Calculated properties

formula  space group  system  experiment  functional  remark  calculated E_gap [eV]
Y4C3  I-43d  at 3 GPa  -  GW (G₀W₀@HSE06)  -  0.95
HfGe₃O₈  #2  P1̄ ordered phase, 46% dissimilar pairs  -  PBEsol0  -  5.22
PtCo2Ni2Si10  R3m  -  -  GGA-PBEsol  -  0.00
Cr₃Ir  #71  -  Cr3Ir (Pm-3n): band gap 0 eV (a metal, no gap)  GGA-PBEsol  -  0.00
MgCd₂Zn₄Te₇  #160  -  -  HSE  -  1.77
Al₃N₂As  #119  biaxially strained by -1.5% in the (001) plane  -  HSEsol  -  0.00
AgCo₄Ni₃  #156  -  -  DFT-LDA  -  0.00
HfSn₂SSe₅  #156  -  -  HSE06+D3  -  1.36
Ta  Pm-3n  -  Ta (phase not stated): band gap 0 eV (a metal, no gap)  mBEEF  -  0.00
Al3As2Sb  Immm  -  -  HSE  -  0.00
B₆NP₄As  #156  -  -  GW (G₀W₀@HSE06)  -  1.47
NdCuSn₃  #107  -  -  HSE12  not the ground state  0.00
LaGa6Al  P4/mmm  +1% uniaxial strain along [110]  -  r²SCAN  -  0.00
PbN₃I  #11  -  -  GW (G₀W₀@r²SCAN)  -  3.40
CaMg  #221  -  -  WC+SOC  -  0.00
In4GaB2N7  Imm2  -  -  r²SCAN+rVV10  -  0.58